Calculated properties

tetragonal BiCaNa₂H (space group #123) / r²SCAN / field gradient Vzz (H) 0.042 ×10²¹ V/m² / field gradient's asymmetry (H) 0.00 / quadrupole coupling size (H) 0.0029 MHz / highest NQR line (H) 0.0022 MHz
tetragonal InZn₃Sr (space group #107) / r²SCAN / field gradient Vzz (Sr) 1.73 ×10²¹ V/m² / field gradient's asymmetry (Sr) 0.00 / quadrupole coupling size (Sr) 12.8 MHz / highest NQR line (Sr) 2.13 MHz / field gradient Vzz (In) 1.88 ×10²¹ V/m² / field gradient's asymmetry (In) 0.00
orthorhombic LaSrAsO (space group #26) / r2SCAN+rVV10 / field gradient Vzz (O) -0.99 ×10²¹ V/m² / field gradient's asymmetry (O) 0.45 / quadrupole coupling size (O) 0.614 MHz / highest NQR line (O) 0.178 MHz
triclinic TcAg₂TlBr₈ (space group #2) / r2SCAN+rVV10 / field gradient Vzz (Tl) 18.3 ×10²¹ V/m² / field gradient's asymmetry (Tl) 0.77 / field gradient Vzz (Ag) -6.11 ×10²¹ V/m² / field gradient's asymmetry (Ag) 0.52 / field gradient Vzz (Tc) 3.46 ×10²¹ V/m² / field gradient's asymmetry (Tc) 0.22
tetragonal BiMg₃ (space group #139) / r²SCAN / field gradient Vzz (Bi) 23.9 ×10²¹ V/m² / field gradient's asymmetry (Bi) 0.00 / quadrupole coupling size (Bi) 244 MHz / highest NQR line (Bi) 40.6 MHz
orthorhombic RhMoTi₃ (space group #63) / r²SCAN / field gradient Vzz (Mo) -1.58 ×10²¹ V/m² / field gradient's asymmetry (Mo) 0.64 / quadrupole coupling size (Mo) 0.838 MHz / highest NQR line (Mo) 0.235 MHz / field gradient Vzz (Rh) 1.13 ×10²¹ V/m² / field gradient's asymmetry (Rh) 0.60
monoclinic Mo₂CaBa₃O₉ (space group #5) / r2SCAN+U / field gradient Vzz (Ca) -1.05 ×10²¹ V/m² / field gradient's asymmetry (Ca) 0.96 / quadrupole coupling size (Ca) 1.04 MHz / highest NQR line (Ca) 0.200 MHz / field gradient Vzz (Mo) 4.99 ×10²¹ V/m² / field gradient's asymmetry (Mo) 0.89
BaCa2CuF8 (space group P-1) / r2SCAN+U / field gradient Vzz (Ba) -17.1 ×10²¹ V/m² / field gradient's asymmetry (Ba) 0.93 / quadrupole coupling size (Ba) 97.6 MHz / highest NQR line (Ba) 55.5 MHz / field gradient Vzz (Ca) 1.81 ×10²¹ V/m² / field gradient's asymmetry (Ca) 0.71
hexagonal BeTi₆Sb₂ (space group #189) / r²SCAN / field gradient Vzz (Be) -0.20 ×10²¹ V/m² / field gradient's asymmetry (Be) 0.00 / quadrupole coupling size (Be) 0.262 MHz / highest NQR line (Be) 0.131 MHz / field gradient Vzz (Sb) 6.93 ×10²¹ V/m² / field gradient's asymmetry (Sb) 0.00
monoclinic InZnMgBr₅ (space group #15) / r2SCAN+rVV10 / field gradient Vzz (Mg) -1.23 ×10²¹ V/m² / field gradient's asymmetry (Mg) 0.44 / quadrupole coupling size (Mg) 5.94 MHz / highest NQR line (Mg) 1.72 MHz / field gradient Vzz (Zn) -1.28 ×10²¹ V/m² / field gradient's asymmetry (Zn) 0.16
monoclinic C₂H₆N₃O₄PS (space group #9) / r2SCAN+rVV10 / field gradient Vzz (P) -2.83 ×10²¹ V/m² / field gradient's asymmetry (P) 0.88 / field gradient Vzz (S) 18.3 ×10²¹ V/m² / field gradient's asymmetry (S) 0.70 / quadrupole coupling size (S) 30.7 MHz / highest NQR line (S) 16.6 MHz
orthorhombic Rh₄NiY₂B₄ (space group #69) / r²SCAN / field gradient Vzz (Y) -8.78 ×10²¹ V/m² / field gradient's asymmetry (Y) 0.80 / field gradient Vzz (Ni) 0.69 ×10²¹ V/m² / field gradient's asymmetry (Ni) 0.00 / quadrupole coupling size (Ni) 2.68 MHz / highest NQR line (Ni) 1.34 MHz